Relaxed structures from a DFT study of these cases:
- an As vacancy with added F near the interface of pseudomorphic In0.5Ga0.5As on InP(001)
- an As vacancy near the interface of pseudomorphic In0.5Ga0.5As on InP(001)

They can include metastable forms and reference structures, such as a clean host or a free molecule. Learned potentials proposed many of the starting structures, and made any amorphous part.

A periodic cell (As55FGa24In72P40, charge +1, net moment 1 μB), relaxed in r2SCAN:
192
Lattice="11.8138 0 0 0 11.8138 0 0 0 35.5036" pbc="T T T"
As 4.373 1.57 0.771
As 10.28 1.57 0.773
As 1.532 4.336 0.772
As 7.439 4.336 0.772
As 4.373 7.477 0.773
As 10.28 7.477 0.771
As 1.532 10.243 0.772
As 7.439 10.243 0.772
In 0.003 0.004 2.208
In 5.909 0.004 2.206
Ga 2.955 2.956 2.243
Ga 8.862 2.957 2.244
In 0.002 5.91 2.206
In 5.91 5.91 2.209
Ga 2.955 8.863 2.244
Ga 8.862 8.863 2.243
As 1.605 1.464 3.692
As 7.511 1.463 3.689
As 4.306 4.452 3.69
As 10.213 4.454 3.691
As 1.604 7.37 3.69
As 7.512 7.371 3.692
As 4.307 10.361 3.69
As 10.213 10.36 3.69
In 0.005 2.962 5.137
In 5.911 2.961 5.135
In 0.004 8.868 5.135
In 5.913 8.871 5.137
Ga 2.959 0.007 5.165
Ga 8.864 0.008 5.163
Ga 2.958 5.914 5.164
Ga 8.866 5.915 5.166
As 4.325 1.488 6.621
As 10.228 1.488 6.617
As 1.593 4.438 6.62
As 7.5 4.437 6.618
As 4.323 7.396 6.616
As 10.23 7.396 6.621
As 1.593 10.343 6.618
As 7.501 10.348 6.622
In 0.006 0.012 8.082
In 5.916 0.016 8.093
Ga 2.962 2.965 8.071
Ga 8.867 2.966 8.07
In 0.009 5.921 8.089
In 5.913 5.92 8.082
Ga 2.961 8.871 8.07
Ga 8.869 8.876 8.073
As 1.601 1.495 9.544
As 4.317 4.441 9.548
As 10.225 4.436 9.546
As 7.508 7.405 9.544
As 4.316 10.343 9.548
As 7.51 1.505 9.556
As 1.609 7.402 9.552
As 10.23 10.345 9.553
Ga 2.959 0.015 10.992
Ga 8.877 0.023 10.998
In 0.014 2.972 11.012
In 5.916 2.985 11.021
Ga 2.962 5.919 11.006
Ga 8.869 5.926 10.987
In 0.019 8.878 11.018
In 5.909 8.869 11.014
As 4.309 1.494 12.466
As 10.242 1.488 12.482
As 1.597 4.459 12.487
As 7.502 4.49 12.484
As 4.327 7.381 12.492
As 10.247 7.371 12.467
As 1.611 10.367 12.489
As 7.505 10.366 12.462
In 5.911 0.033 13.92
Ga 2.958 2.975 13.924
Ga 8.884 3.005 13.89
Ga 2.962 8.863 13.926
Ga 8.887 8.877 13.865
In 0.031 0.032 13.967
In 0.016 5.92 13.981
In 5.909 5.931 14.002
As 7.489 1.568 15.341
As 1.62 1.524 15.436
As 4.314 4.407 15.436
As 10.221 4.424 15.427
As 1.603 7.432 15.433
As 7.567 7.448 15.413
As 10.244 10.293 15.366
As 4.322 10.361 15.398
Ga 8.834 0.007 16.647
In 5.952 8.916 16.824
Ga 2.968 0.01 16.861
In 11.778 2.925 16.921
In 5.923 2.956 16.924
Ga 2.968 5.929 16.85
Ga 8.876 5.924 16.869
In 11.808 8.875 16.933
F 7.482 10.656 17.406
As 10.185 1.295 18.299
As 1.534 4.523 18.339
As 7.453 4.54 18.338
As 4.426 7.346 18.337
As 1.549 10.444 18.338
As 4.468 1.291 18.353
As 10.194 7.376 18.373
In 2.976 2.907 19.882
In 8.851 2.932 19.873
In 11.777 5.922 19.94
In 2.938 8.85 19.898
In 11.784 11.799 19.924
In 5.898 5.894 19.951
In 8.716 8.905 19.988
In 5.956 11.682 20.018
P 1.454 1.48 21.37
P 7.398 1.456 21.383
P 4.425 4.385 21.383
P 10.334 4.383 21.376
P 1.46 7.389 21.388
P 4.414 10.257 21.437
P 10.316 10.317 21.394
P 7.331 7.36 21.456
In -0.001 2.941 22.89
In 5.889 2.92 22.883
In 2.94 5.883 22.858
In 8.866 5.86 22.877
In 11.796 8.834 22.893
In 2.924 11.809 22.864
In 8.868 11.806 22.897
In 5.882 8.823 22.962
P 4.412 1.449 24.345
P 1.472 4.42 24.349
P 7.374 4.397 24.346
P 10.321 7.355 24.35
P 1.461 10.324 24.345
P 10.338 1.467 24.361
P 4.394 7.337 24.377
P 7.382 10.33 24.362
In 2.945 2.939 25.836
In 8.854 2.935 25.846
In 5.899 5.874 25.842
In 11.808 5.89 25.838
In 2.931 8.844 25.844
In 8.853 8.842 25.841
In 5.895 11.799 25.841
In 11.808 11.799 25.843
P 1.471 1.462 27.307
P 7.372 1.46 27.309
P 4.422 4.408 27.311
P 10.33 4.418 27.307
P 1.46 7.367 27.312
P 7.373 7.362 27.302
P 4.418 10.322 27.303
P 10.331 10.321 27.306
In 5.901 2.938 28.795
In 11.808 2.942 28.789
In 2.947 5.894 28.792
In 8.855 5.895 28.793
In 5.899 8.845 28.784
In 11.805 8.849 28.795
In 2.948 11.802 28.793
In 8.854 11.799 28.791
P 4.418 1.472 30.263
P 10.325 1.474 30.257
P 1.476 4.411 30.26
P 7.383 4.412 30.261
P 4.418 7.381 30.258
P 10.323 7.381 30.263
P 1.476 10.319 30.261
P 7.381 10.315 30.257
In 5.903 5.9 31.72
In 11.81 5.899 31.721
In 5.904 11.804 31.721
In 11.81 11.807 31.72
In 2.95 2.946 31.763
In 8.857 2.945 31.761
In 2.95 8.853 31.761
In 8.854 8.853 31.763
P 1.466 1.447 33.215
P 7.374 1.446 33.214
P 4.433 4.449 33.214
P 10.339 4.447 33.215
P 1.467 7.354 33.215
P 7.373 7.354 33.216
P 4.432 10.354 33.215
P 10.339 10.355 33.214
In -0.001 2.951 34.669
In 5.907 2.951 34.668
In 2.953 5.905 34.722
In 8.86 5.904 34.722
In -0.001 8.858 34.668
In 5.906 8.857 34.67
In 2.952 11.811 34.722
In 8.86 11.812 34.723

A periodic cell (As55FGa24In72P40, charge +2), relaxed in r2SCAN:
192
Lattice="11.8138 0 0 0 11.8138 0 0 0 35.5036" pbc="T T T"
As 4.373 1.569 0.767
As 10.28 1.569 0.767
As 1.532 4.334 0.768
As 7.438 4.335 0.768
As 4.373 7.476 0.768
As 10.279 7.476 0.768
As 1.532 10.241 0.768
As 7.439 10.241 0.767
In 0.004 0.005 2.2
In 5.911 0.004 2.2
Ga 2.956 2.957 2.237
Ga 8.864 2.958 2.236
In 0.003 5.911 2.199
In 5.91 5.911 2.201
Ga 2.956 8.864 2.237
Ga 8.862 8.865 2.238
As 1.604 1.466 3.686
As 7.512 1.465 3.683
As 4.306 4.456 3.684
As 10.214 4.456 3.685
As 1.605 7.371 3.684
As 7.511 7.374 3.687
As 4.308 10.363 3.685
As 10.213 10.364 3.684
In 0.006 2.967 5.127
In 5.913 2.965 5.122
In 0.006 8.872 5.122
In 5.913 8.875 5.13
Ga 2.96 0.011 5.155
Ga 8.867 0.014 5.155
Ga 2.958 5.918 5.156
Ga 8.867 5.92 5.155
As 4.324 1.495 6.611
As 10.23 1.497 6.614
As 1.594 4.443 6.616
As 7.5 4.442 6.609
As 4.321 7.402 6.614
As 10.232 7.403 6.612
As 1.594 10.347 6.609
As 7.501 10.355 6.616
In 0.013 0.02 8.069
In 5.917 0.027 8.078
Ga 2.965 2.973 8.06
Ga 8.868 2.978 8.059
In 0.01 5.931 8.075
In 5.914 5.923 8.069
Ga 2.957 8.878 8.06
Ga 8.872 8.884 8.057
As 1.609 1.501 9.539
As 7.507 1.52 9.549
As 4.318 4.449 9.545
As 10.223 4.453 9.542
As 7.51 7.414 9.53
As 4.316 10.354 9.537
As 10.233 10.355 9.542
As 1.605 7.412 9.551
Ga 2.97 0.027 10.983
Ga 8.878 0.036 10.969
In 0.021 2.987 10.987
In 5.918 2.998 11.017
Ga 2.965 5.93 10.993
Ga 8.87 5.947 10.976
In 0.013 8.888 11.011
In 5.907 8.875 10.989
As 7.506 10.377 12.44
As 4.328 1.493 12.473
As 10.24 1.501 12.456
As 1.6 4.469 12.474
As 7.492 4.526 12.483
As 4.333 7.395 12.483
As 10.229 7.399 12.479
As 1.625 10.365 12.481
Ga 8.893 3.037 13.844
In 0.041 0.048 13.919
In 5.921 0.006 13.919
Ga 2.968 2.984 13.897
Ga 2.983 8.872 13.923
Ga 8.843 8.895 13.868
In 0.016 5.938 13.951
In 5.918 5.981 14.014
As 7.497 1.588 15.328
As 1.612 1.539 15.402
As 4.319 4.42 15.411
As 10.219 4.441 15.4
As 1.613 7.431 15.413
As 10.25 10.3 15.373
As 4.344 10.352 15.429
As 7.528 7.522 15.485
Ga 9.171 0.315 16.493
Ga 2.957 0.028 16.815
Ga 2.952 5.909 16.832
Ga 8.853 5.923 16.83
In 0.012 2.993 16.885
In 5.927 2.993 16.91
In 0.051 8.9 16.919
In 5.835 8.871 16.988
As 4.42 1.345 18.293
As 10.285 1.381 18.337
As 1.557 4.521 18.341
As 7.464 4.548 18.332
As 10.279 7.312 18.301
As 1.593 10.444 18.333
As 4.344 7.258 18.379
F 6.75 10.16 18.585
In 2.969 2.907 19.889
In 8.83 2.943 19.886
In 2.912 8.814 19.926
In 5.815 11.699 19.938
In 0.029 11.781 19.921
In 5.884 5.852 19.952
In 11.803 5.875 19.95
In 8.989 8.624 20.122
P 7.377 1.381 21.305
P 1.464 1.474 21.382
P 4.428 4.358 21.397
P 10.327 4.37 21.384
P 7.313 7.342 21.45
P 1.44 7.365 21.411
P 4.406 10.237 21.422
P 10.334 10.325 21.387
In 5.902 2.862 22.86
In 11.809 2.927 22.901
In 8.858 5.837 22.902
In 2.944 5.864 22.873
In 11.801 8.823 22.924
In 2.933 11.79 22.871
In 8.838 11.791 22.891
In 5.885 8.838 22.97
P 4.417 1.429 24.344
P 10.325 1.444 24.343
P 7.363 4.359 24.329
P 1.466 10.317 24.348
P 1.47 4.405 24.351
P 4.404 7.33 24.364
P 10.312 7.343 24.354
P 7.385 10.32 24.371
In 2.949 2.924 25.838
In 8.854 2.918 25.847
In 5.898 5.853 25.835
In 11.808 5.877 25.846
In 2.937 8.829 25.849
In 11.802 11.788 25.845
In 8.853 8.827 25.86
In 5.894 11.789 25.856
P 1.468 1.45 27.299
P 7.373 1.45 27.309
P 4.421 4.396 27.305
P 10.328 4.404 27.3
P 7.368 7.341 27.296
P 1.462 7.356 27.308
P 4.418 10.308 27.304
P 10.331 10.312 27.307
In 5.902 2.93 28.798
In 11.809 2.931 28.789
In 2.948 5.883 28.793
In 8.855 5.882 28.795
In 5.899 8.83 28.787
In 11.808 8.839 28.798
In 2.946 11.792 28.795
In 8.855 11.79 28.798
P 4.417 1.464 30.258
P 10.326 1.466 30.255
P 1.475 4.402 30.255
P 7.383 4.403 30.259
P 4.417 7.37 30.256
P 10.323 7.371 30.256
P 1.476 10.31 30.259
P 7.38 10.304 30.252
In 5.904 5.892 31.721
In 11.811 5.892 31.719
In 5.904 11.796 31.718
In 11.811 11.8 31.721
In 2.95 2.939 31.762
In 8.859 2.939 31.762
In 2.951 8.845 31.762
In 8.856 8.845 31.762
P 1.467 1.442 33.212
P 7.373 1.44 33.209
P 4.432 4.442 33.211
P 10.339 4.443 33.211
P 1.466 7.348 33.211
P 7.373 7.348 33.212
P 4.433 10.349 33.211
P 10.338 10.349 33.21
In 0.001 2.948 34.665
In 5.908 2.947 34.664
In 2.954 5.901 34.719
In 8.861 5.901 34.719
In 0 8.855 34.665
In 5.907 8.854 34.666
In 2.954 11.808 34.719
In 8.861 11.808 34.718

A periodic cell (As55FGa24In72P40, charge +2), relaxed in r2SCAN:
192
Lattice="11.8138 0 0 0 11.8138 0 0 0 35.5036" pbc="T T T"
As 4.373 1.574 0.763
As 10.28 1.574 0.763
As 1.532 4.338 0.763
As 7.439 4.339 0.763
As 4.373 7.48 0.763
As 10.28 7.481 0.763
As 1.532 10.245 0.763
As 7.439 10.246 0.762
In 0.003 0.007 2.193
In 5.91 0.006 2.192
Ga 2.956 2.959 2.231
Ga 8.863 2.961 2.23
In 0.003 5.914 2.192
In 5.91 5.914 2.194
Ga 2.955 8.866 2.231
Ga 8.862 8.868 2.231
As 1.605 1.466 3.68
As 7.512 1.466 3.677
As 4.307 4.457 3.679
As 10.214 4.458 3.678
As 1.605 7.372 3.678
As 7.511 7.375 3.68
As 4.308 10.364 3.678
As 10.213 10.366 3.678
Ga 2.96 0.01 5.147
Ga 8.867 0.014 5.147
In 0.006 2.966 5.117
In 5.912 2.964 5.115
Ga 2.958 5.917 5.148
Ga 8.866 5.92 5.147
In 0.004 8.872 5.114
In 5.911 8.873 5.119
As 4.325 1.492 6.605
As 10.231 1.495 6.606
As 1.594 4.44 6.607
As 7.501 4.44 6.601
As 4.322 7.399 6.605
As 10.231 7.401 6.605
As 1.594 10.345 6.601
As 7.501 10.351 6.605
Ga 2.964 2.968 8.05
Ga 8.869 2.976 8.049
Ga 2.957 8.874 8.05
Ga 8.869 8.881 8.046
In 0.014 0.018 8.059
In 5.917 0.019 8.067
In 0.009 5.926 8.064
In 5.913 5.918 8.06
As 1.609 1.497 9.532
As 7.511 1.511 9.534
As 4.317 4.442 9.535
As 10.226 4.447 9.534
As 1.606 7.403 9.539
As 7.509 7.409 9.522
As 4.315 10.348 9.529
As 10.232 10.352 9.529
Ga 2.97 0.02 10.975
Ga 8.885 0.036 10.96
In 0.021 2.98 10.983
In 5.913 2.978 10.997
Ga 2.96 5.917 10.982
Ga 8.871 5.942 10.964
In 0.008 8.878 10.99
In 5.901 8.863 10.979
As 7.504 10.373 12.418
As 4.326 1.484 12.468
As 10.246 1.494 12.458
As 1.6 4.459 12.472
As 7.501 4.496 12.455
As 4.325 7.381 12.473
As 10.235 7.39 12.467
As 1.61 10.361 12.463
Ga 8.899 3.029 13.847
Ga 8.855 8.905 13.837
In 0.047 0.042 13.928
In 5.935 0.006 13.905
Ga 2.965 2.971 13.899
In 0.014 5.928 13.949
Ga 2.951 8.855 13.896
In 5.905 5.923 13.97
As 7.496 1.584 15.329
As 1.628 1.524 15.418
As 4.314 4.402 15.419
As 10.225 4.433 15.405
As 1.601 7.424 15.416
As 7.562 7.455 15.409
As 10.246 10.295 15.369
As 4.316 10.355 15.385
Ga 9.172 0.312 16.496
In 5.695 8.639 16.743
Ga 2.965 0.013 16.849
Ga 2.921 5.879 16.834
In 0.016 2.981 16.892
In 5.923 2.974 16.924
Ga 8.875 5.918 16.852
In 0.021 8.876 16.93
As 4.474 1.29 18.327
As 10.276 1.382 18.342
As 7.455 4.551 18.328
As 10.206 7.371 18.34
As 1.565 10.443 18.33
As 1.537 4.517 18.362
As 4.317 7.233 18.398
F 7.268 10.202 19.127
In 2.99 2.894 19.885
In 8.839 2.969 19.892
In 11.77 5.928 19.941
In 2.912 8.853 19.926
In 0.014 11.788 19.94
In 5.903 5.862 19.976
In 8.788 8.837 20.026
In 5.912 11.716 20.049
P 1.467 1.483 21.38
P 7.406 1.454 21.372
P 4.424 4.37 21.397
P 10.335 4.395 21.384
P 1.444 7.387 21.401
P 7.321 7.367 21.447
P 4.413 10.252 21.436
P 10.313 10.335 21.383
In 0 2.944 22.898
In 5.898 2.909 22.896
In 2.937 5.881 22.867
In 8.858 5.871 22.888
In 11.784 8.843 22.903
In 2.931 11.803 22.88
In 8.864 11.811 22.91
In 5.882 8.829 22.976
P 4.416 1.446 24.349
P 7.374 4.399 24.342
P 1.458 10.325 24.342
P 10.339 1.469 24.358
P 1.471 4.42 24.351
P 4.394 7.337 24.373
P 10.315 7.361 24.352
P 7.383 10.333 24.364
In 2.947 2.939 25.841
In 8.854 2.94 25.85
In 5.898 5.873 25.846
In 11.806 5.894 25.842
In 2.929 8.845 25.847
In 11.809 11.801 25.849
In 8.852 8.844 25.854
In 5.896 11.8 25.854
P 1.471 1.464 27.304
P 7.374 1.464 27.306
P 4.421 4.41 27.309
P 10.33 4.421 27.304
P 1.46 7.369 27.309
P 7.37 7.362 27.3
P 4.416 10.321 27.301
P 10.332 10.325 27.305
In 5.902 2.941 28.797
In 11.809 2.944 28.789
In 2.947 5.896 28.792
In 8.854 5.897 28.794
In 5.897 8.846 28.786
In 11.805 8.851 28.796
In 2.948 11.803 28.795
In 8.854 11.803 28.794
P 4.418 1.474 30.258
P 10.326 1.477 30.254
P 1.476 4.413 30.255
P 7.383 4.414 30.257
P 4.417 7.382 30.255
P 10.322 7.384 30.258
P 1.476 10.321 30.257
P 7.38 10.317 30.251
In 5.903 5.902 31.717
In 11.81 5.902 31.717
In 5.905 11.806 31.717
In 11.81 11.81 31.717
In 2.95 2.948 31.759
In 8.858 2.949 31.759
In 2.95 8.855 31.759
In 8.854 8.856 31.759
P 1.467 1.45 33.209
P 7.374 1.449 33.207
P 4.432 4.451 33.208
P 10.339 4.451 33.208
P 1.467 7.357 33.208
P 7.373 7.357 33.209
P 4.432 10.357 33.209
P 10.338 10.358 33.207
In 2.953 0 34.714
In 8.86 0.001 34.714
In 0 2.954 34.66
In 5.907 2.954 34.659
In 2.953 5.907 34.714
In 8.86 5.908 34.714
In 5.906 8.86 34.661
In 11.813 8.862 34.659

A periodic cell (As55FGa24In72P40), relaxed in r2SCAN:
192
Lattice="11.8138 0 0 0 11.8138 0 0 0 35.5036" pbc="T T T"
As 4.37 1.569 0.764
As 10.278 1.569 0.767
As 1.529 4.336 0.765
As 7.436 4.336 0.768
As 4.371 7.475 0.768
As 10.278 7.475 0.764
As 1.529 10.243 0.768
As 7.436 10.242 0.766
In 0 0.003 2.209
In 5.906 0.003 2.204
Ga 2.953 2.956 2.24
Ga 8.86 2.955 2.242
In 0 5.909 2.206
In 5.907 5.91 2.209
Ga 2.954 8.863 2.242
Ga 8.861 8.862 2.24
As 1.602 1.464 3.689
As 7.508 1.462 3.687
As 4.304 4.451 3.687
As 10.211 4.452 3.688
As 1.602 7.37 3.687
As 7.511 7.372 3.69
As 4.306 10.36 3.688
As 10.21 10.357 3.688
In 0.003 2.963 5.143
In 5.91 2.961 5.14
In 0.003 8.868 5.14
In 5.914 8.873 5.143
Ga 2.957 0.008 5.168
Ga 8.861 0.006 5.166
Ga 2.956 5.915 5.166
Ga 8.864 5.914 5.169
As 4.323 1.487 6.621
As 10.224 1.484 6.615
As 1.592 4.442 6.621
As 7.498 4.438 6.619
As 4.323 7.397 6.613
As 10.229 7.395 6.621
As 1.591 10.345 6.619
As 7.5 10.35 6.629
In 0 0.011 8.091
In 5.912 0.019 8.107
Ga 2.96 2.967 8.078
Ga 8.864 2.961 8.076
In 0.006 5.923 8.1
In 5.912 5.924 8.09
Ga 2.963 8.873 8.075
Ga 8.871 8.873 8.086
As 1.594 1.498 9.541
As 4.316 4.445 9.548
As 10.222 4.428 9.544
As 7.507 1.507 9.565
As 1.611 7.407 9.551
As 7.508 7.405 9.55
As 4.314 10.342 9.554
As 10.23 10.342 9.561
Ga 2.948 0.019 11.001
Ga 8.862 0.009 11.018
In 0.01 2.971 11.026
In 5.922 3.001 11.037
Ga 2.964 5.925 11.015
Ga 8.869 5.915 10.996
In 0.035 8.886 11.036
In 5.918 8.879 11.032
As 4.292 1.514 12.45
As 10.234 1.484 12.48
As 1.595 4.466 12.488
As 7.497 4.502 12.508
As 4.328 7.386 12.492
As 10.265 7.353 12.45
As 1.619 10.374 12.51
As 7.506 10.361 12.492
In 5.861 0.044 13.92
Ga 2.953 2.988 13.939
Ga 8.871 2.984 13.91
Ga 8.903 8.82 13.876
In 0.01 0.032 13.986
In 0.021 5.92 14.002
In 5.906 5.966 14.036
Ga 2.992 8.873 13.958
As 7.491 1.523 15.342
As 1.615 1.523 15.436
As 4.314 4.422 15.445
As 10.213 4.42 15.428
As 1.616 7.436 15.439
As 7.528 7.492 15.444
As 4.374 10.319 15.439
As 10.217 10.292 15.355
Ga 8.529 11.53 16.712
Ga 8.842 5.936 16.837
Ga 2.98 11.798 16.825
In 11.742 2.891 16.93
In 5.947 2.954 16.893
Ga 3.053 6.013 16.888
In 11.81 8.905 16.904
In 6.474 9.484 16.91
As 10.096 1.205 18.217
As 4.61 7.529 18.174
As 4.46 1.303 18.322
As 1.55 4.533 18.296
As 7.454 4.54 18.333
As 10.213 7.364 18.339
As 1.559 10.445 18.331
F 7.228 10.136 19.491
In 2.966 2.921 19.849
In 8.871 2.897 19.816
In 3.002 8.802 19.807
In 11.757 0.01 19.86
In 11.796 5.906 19.907
In 5.845 5.952 19.854
In 8.842 8.769 20.108
In 5.857 11.761 20.102
P 1.442 1.478 21.34
P 4.431 4.406 21.341
P 10.33 4.371 21.345
P 1.481 7.395 21.344
P 7.402 1.478 21.386
P 4.367 10.246 21.444
P 10.346 10.333 21.403
P 7.311 7.309 21.463
In 2.939 5.883 22.818
In 2.895 11.804 22.846
In 5.886 2.945 22.855
In 11.813 2.942 22.856
In 8.859 5.829 22.861
In 0.012 8.831 22.866
In 5.881 8.828 22.932
In 8.858 11.804 22.882
P 4.403 1.456 24.316
P 10.338 1.468 24.345
P 1.472 4.421 24.326
P 10.327 7.347 24.319
P 7.37 4.39 24.351
P 4.392 7.336 24.356
P 1.456 10.323 24.35
P 7.378 10.327 24.352
In 2.943 2.939 25.809
In 8.853 2.927 25.833
In 5.893 5.878 25.824
In 11.807 5.889 25.812
In 2.936 8.84 25.826
In 8.86 8.832 25.811
In 5.885 11.806 25.811
In 11.799 11.799 25.83
P 1.469 1.464 27.293
P 7.366 1.454 27.298
P 4.418 4.407 27.298
P 10.331 4.418 27.294
P 1.459 7.364 27.299
P 7.374 7.363 27.287
P 4.418 10.324 27.29
P 10.324 10.316 27.295
In 5.898 2.938 28.778
In 11.808 2.941 28.773
In 2.944 5.892 28.776
In 8.854 5.894 28.775
In 5.901 8.847 28.765
In 11.803 8.846 28.778
In 2.946 11.802 28.775
In 8.847 11.794 28.777
P 10.322 1.471 30.244
P 7.381 4.41 30.249
P 4.418 7.381 30.244
P 1.474 10.318 30.249
P 4.416 1.471 30.253
P 1.474 4.41 30.252
P 10.321 7.379 30.252
P 7.378 10.312 30.251
In 8.856 2.944 31.748
In 5.902 5.899 31.707
In 11.808 5.898 31.711
In 2.95 8.852 31.748
In 5.901 11.803 31.711
In 11.807 11.806 31.707
In 2.948 2.945 31.752
In 8.854 8.851 31.753
P 1.463 1.446 33.206
P 7.372 1.446 33.206
P 4.431 4.448 33.206
P 10.337 4.445 33.206
P 1.466 7.354 33.206
P 7.37 7.352 33.208
P 4.429 10.352 33.208
P 10.337 10.354 33.206
In 11.81 2.949 34.663
In 5.905 2.951 34.661
In 2.951 5.904 34.715
In 8.857 5.902 34.715
In 5.903 8.856 34.663
In 11.812 8.857 34.662
In 2.949 11.81 34.715
In 8.858 11.81 34.715

A periodic cell (As55FGa24In72P40, charge +1, net moment 1 μB), relaxed in r2SCAN:
192
Lattice="11.8138 0 0 0 11.8138 0 0 0 35.5036" pbc="T T T"
As 4.368 1.568 0.763
As 10.275 1.568 0.764
As 1.527 4.333 0.764
As 7.433 4.334 0.764
As 4.367 7.474 0.764
As 10.274 7.475 0.764
As 1.526 10.24 0.764
As 7.434 10.24 0.763
In 5.903 -0.001 2.198
In 11.81 0 2.199
Ga 2.949 2.953 2.235
Ga 8.856 2.953 2.235
In 5.903 5.907 2.199
In 11.809 5.907 2.198
Ga 2.948 8.86 2.235
Ga 8.855 8.86 2.235
As 1.598 1.46 3.683
As 7.504 1.46 3.68
As 4.299 4.449 3.682
As 10.207 4.45 3.681
As 1.597 7.366 3.682
As 7.504 7.367 3.683
As 4.299 10.356 3.681
As 10.206 10.357 3.682
In 5.904 2.956 5.125
In 11.811 2.958 5.127
In 5.903 8.865 5.127
In 11.81 8.864 5.125
Ga 2.951 0.003 5.156
Ga 8.857 0.005 5.155
Ga 2.95 5.91 5.156
Ga 8.857 5.911 5.155
As 4.316 1.483 6.61
As 10.221 1.485 6.61
As 1.585 4.434 6.611
As 7.492 4.433 6.608
As 4.314 7.391 6.61
As 10.221 7.391 6.61
As 1.585 10.339 6.608
As 7.49 10.343 6.61
In 0 0.008 8.074
In 5.905 0.009 8.082
Ga 2.954 2.961 8.06
Ga 8.859 2.962 8.061
In -0.001 5.917 8.077
In 5.904 5.911 8.075
Ga 2.949 8.866 8.062
Ga 8.857 8.87 8.058
As 1.596 1.491 9.535
As 7.5 1.498 9.543
As 4.308 4.431 9.54
As 10.215 4.434 9.539
As 1.595 7.397 9.543
As 7.499 7.4 9.533
As 4.305 10.338 9.539
As 10.215 10.341 9.535
Ga 2.952 0.013 10.988
Ga 8.863 0.015 10.982
In 0.009 2.97 11
In 5.907 2.971 11.013
Ga 2.953 5.913 10.992
Ga 8.859 5.925 10.981
In 5.896 8.859 11.002
In 11.81 8.872 11.003
As 7.493 10.36 12.45
As 4.316 1.475 12.469
As 10.231 1.48 12.463
As 1.591 4.454 12.476
As 7.482 4.49 12.47
As 4.312 7.373 12.478
As 10.227 7.377 12.467
As 1.595 10.353 12.468
In 0.029 0.028 13.94
Ga 2.956 2.963 13.906
Ga 8.88 3.013 13.857
Ga 8.824 8.848 13.871
Ga 2.955 8.859 13.915
In 5.88 11.784 13.937
In 0.004 5.92 13.962
In 5.895 5.94 14
As 7.475 1.56 15.327
As 1.614 1.517 15.417
As 4.305 4.395 15.418
As 10.211 4.422 15.407
As 1.595 7.419 15.417
As 7.495 7.468 15.434
As 4.323 10.286 15.417
As 10.229 10.274 15.371
Ga 9.137 0.277 16.51
Ga 2.953 5.909 16.843
Ga 8.848 5.94 16.816
Ga 2.978 11.801 16.81
In 0.01 2.979 16.896
In 5.923 2.975 16.926
In 0.024 8.877 16.935
In 6.003 8.998 17.031
As 4.46 1.291 18.314
As 10.269 1.374 18.338
As 1.544 4.524 18.348
As 7.454 4.56 18.325
As 4.387 7.3 18.301
As 10.208 7.359 18.332
As 1.577 10.441 18.329
F 7.495 10.405 19.349
In 2.988 2.899 19.869
In 8.832 2.97 19.881
In 5.865 5.896 19.928
In 11.777 5.923 19.928
In 2.95 8.812 19.88
In 0.019 11.781 19.93
In 8.833 8.826 20.045
In 5.909 11.742 20.045
P 1.47 1.484 21.374
P 7.396 1.479 21.386
P 4.428 4.378 21.382
P 10.336 4.395 21.379
P 1.454 7.388 21.387
P 7.322 7.357 21.433
P 4.41 10.251 21.418
P 10.349 10.328 21.408
In 2.939 5.88 22.847
In 0.002 2.943 22.885
In 5.898 2.931 22.891
In 8.854 5.87 22.873
In 0 8.84 22.905
In 5.887 8.832 22.948
In 2.936 11.797 22.861
In 8.864 11.811 22.886
P 4.417 1.449 24.34
P 1.474 4.421 24.344
P 10.321 7.359 24.343
P 10.339 1.467 24.352
P 7.377 4.407 24.35
P 4.398 7.34 24.361
P 1.473 10.328 24.352
P 7.385 10.333 24.354
In 2.947 2.937 25.828
In 8.856 2.937 25.841
In 5.897 5.881 25.838
In 11.806 5.891 25.831
In 2.94 8.841 25.841
In 8.855 8.843 25.836
In 5.897 11.801 25.836
In 11.809 11.801 25.838
P 1.471 1.464 27.302
P 7.374 1.461 27.302
P 4.421 4.41 27.304
P 10.332 4.419 27.302
P 1.462 7.367 27.304
P 7.373 7.366 27.297
P 4.423 10.322 27.3
P 10.331 10.323 27.301
In 5.9 2.939 28.787
In 11.808 2.942 28.783
In 2.945 5.892 28.785
In 8.853 5.895 28.786
In 5.9 8.846 28.782
In 11.805 8.848 28.787
In 2.948 11.801 28.786
In 8.853 11.799 28.786
P 4.417 1.472 30.255
P 10.324 1.474 30.252
P 1.474 4.41 30.255
P 7.382 4.411 30.253
P 4.416 7.38 30.252
P 10.322 7.381 30.255
P 1.475 10.318 30.253
P 7.381 10.316 30.253
In 5.9 5.898 31.713
In 11.807 5.898 31.714
In 5.901 11.803 31.714
In 11.807 11.805 31.713
In 2.947 2.944 31.756
In 8.855 2.944 31.754
In 2.947 8.851 31.754
In 8.853 8.851 31.756
P 1.463 1.445 33.208
P 7.371 1.446 33.207
P 4.429 4.447 33.207
P 10.336 4.447 33.208
P 1.464 7.353 33.207
P 7.37 7.352 33.208
P 4.429 10.352 33.208
P 10.336 10.354 33.207
In 5.902 2.949 34.66
In 11.809 2.949 34.66
In 2.948 5.902 34.714
In 8.855 5.902 34.714
In 5.901 8.855 34.661
In 11.808 8.856 34.66
In 2.948 11.809 34.714
In 8.856 11.809 34.715
